Calculated properties

Ti2Ru3P2 [No. 160]; mTASK; conduction-band effective mass 0.75 m₀
Na2YBiSe4 [No. 10], same cell size and shape as Na2AcBiSe4; PBEsol (remark: without LO-TO splitting); ω_max(Γ) 181 1/cm
AgMgInSe3 [No. 8]; r2SCAN; formation energy -0.8 eV/atom
Pb2MgSn2S5 [No. 166], same cell size and shape as Pb2CdSn2S5; HISS; calculated lowest direct band-gap energy E_dir 0.806 eV
GaBNP [No. 26]; PBEsol0; calculated bandgap 2.0 eV
Ca2AuCu [No. 225]; vdW-DF2 (remark: doubtful: it includes the strain energy of another functional's geometry); formation energy -0.7 eV/atom
SrMgAl4 [No. 191], [11-20] axis strained uniaxially by -2%; SCAN (remark: doubtful: the k-mesh, or the interpolation on it, may be too coarse); E_strained − E_unstrained 0.871 meV/atom; axial stress under uniaxial loading (tensile positive) -1.433 GPa
TiSi3O8 [C2/m]; HSE06; calculated bandgap 3.6 eV
CuCrO2 [Cmcm]; PBEsol+DMFT; maximum long-time d-shell magnetic moment in the paramagnetic phase 2.890 μB; maximum equal-time d-shell moment 3.041 μB
SrPd2SiP [I4mm]; PBEsol+DMFT; maximum long-time d-shell magnetic moment in the paramagnetic phase 0.019 μB; maximum equal-time d-shell moment 0.699 μB; m*/m_band 1.015
MgZn4Se2Te3 [I-4m2], -1.2% uniaxial strain along [001]; HSE06; mean strain normal to the load axis 0.434 %
LiCdGaTe3 [No. 8]; r2SCAN (remark: doubtful); conduction-band effective mass 0.18 m₀